CrB [Cmcm], (001) surface, 4.3 Å film by DFT-PBEsol → surface energy γ 4.26 J/m2